Simulation summary

When P substituting for N (site 6 of 6) in In2Ga3AlN6 (space group P3m1) (1 in 24) is calculated with LDA (remark: doubtful: it includes the strain energy of another functional's geometry), the substitution energy is 2.30 eV.

When Cd1 Se3 Te2 Zn4 (space group R3m) is calculated with PBEsol, the bulk modulus is 54 GPa.

When a (10-10)-cut slab of magnesium oxide (approximately 12 Å thick, with Ni on the outermost Mg sites) is calculated with WC, the work function is 5.51 eV.

We ran PBE on the neutral hydrogen interstitial in MnP-type tungsten phosphide (space group Pnma) (32-atom cell, P-rich growth conditions) and found that its formation energy is 0.98 eV.

When In3Ga3Al2P8 (space group C2) is calculated with GFN1-xTB (tight binding), the bulk modulus is 71 GPa.

We ran PBE on a neutral N vacancy (next to 3 Mo and 3 Nb) in TiNb2MoN4 (space group P-6m2) (32-atom cell) and found that its density of states within about 0.4 eV of the Fermi level is 0.541 states/eV per atom, its spin polarisation near the Fermi level is -2.99 % and its largest spin moment on one atom is 0.160 μB.

We ran PBEsol on the (11-20) face of Ti-In compound TiIn (space group P-6m2) (film thickness 4.6 Å) and found that its work function is 3.97 eV.

We ran PET-OMat-S (machine-learned potential) on the (001) face of indium boride (In<sub>2</sub>B) (space group Pnnm) (film thickness 3.8 Å) and found that its surface energy is 0.47 J/m².